Compound, Symmetry, System, Theory, Workfunction [eV]
tetragonal La2Sc2Bi2P(100) surface, I4/mmm, 7.3 Å film, r²SCAN, 3.2
Ti2Sn, Pnma, "(001) surface, 17.1 Å film", r²SCAN, 3.4
trigonal LaAuAs(11-20) surface, P3m1, 11.0 Å film, r²SCAN, 4.1
hexagonal LaIrZn(11-20) surface, P-6m2, 6.5 Å film, DFT-LDA, 3.7